1. orthorhombic perovskite ScAlO3, scandium interstitial (Sc(i)): r2SCAN with HSE06 band edges (remark: further charges may be stable) no. of unpaired electrons for defect charge +3 0.00, no. of unpaired electrons for defect charge +2 1, no. of unpaired electrons for defect charge +1 0.00